Simulation summary

Q: What does r2SCAN+rVV10 give for Cd3Cs7Br13 (I4/mcm, #140)?
A: The energy separation between the two highest valence bands is 0.00 eV.

Task: estimate the r²SCAN result for Sr2Ca3P4 (P21/c).
Answer: energy separation between the two highest valence bands 0.00 eV

Task: estimate the r2SCAN+rVV10 result for C15H10O3 (Cc, #9).
Answer: energy separation between the two highest valence bands 0.01 eV

Task: estimate the r2SCAN+rVV10 result for K4BeP2 (R-3m).
Answer: energy separation between the two highest valence bands 0.00 eV

Task: estimate the r2SCAN+rVV10 result for InK2Rb3Br6 (C2/m, #12).
Answer: energy separation between the two highest valence bands 1.35 eV

Q: What does r2SCAN+rVV10 give for Cs3PaTe4 (Cmmm)?
A: The energy separation between the two highest valence bands is 0.30 eV.

Task: estimate the r²SCAN result for Ba2ScV3O11 (P21/c).
Answer: energy separation between the two highest valence bands 0.00 eV

Q: What does r2SCAN+rVV10 give for Cs2As3 (Fmmm, #69)?
A: The energy separation between the two highest valence bands is 0.63 eV.

Q: What does r2SCAN+rVV10 give for SnBaTl2Te4 (I-42m, #121)?
A: The energy separation between the two highest valence bands is 0.64 eV.

Task: estimate the r²SCAN result for K2Rb3CsF6 (C2/m, #12).
Answer: energy separation between the two highest valence bands 0.00 eV

Q: What does r2SCAN+rVV10 give for TiHSeBr (R3m, #160)?
A: The energy separation between the two highest valence bands is 0.69 eV.

Task: estimate the r²SCAN result for PbRbIO6 (P6_322, #182).
Answer: energy separation between the two highest valence bands 0.00 eV

Task: estimate the r²SCAN result for Tl2IrLiH6 (P-3m1, #164).
Answer: energy separation between the two highest valence bands 0.12 eV

Task: estimate the r²SCAN result for ZrHgLi2F8 (I-4, #82).
Answer: energy separation between the two highest valence bands 0.12 eV

Q: What does r²SCAN give for GaPtAgO4 (Imma, #74)?
A: The energy separation between the two highest valence bands is 0.17 eV.

Q: What does r²SCAN give for CrVO4-type InPO4?
A: The energy separation between the two highest valence bands is 0.00 eV.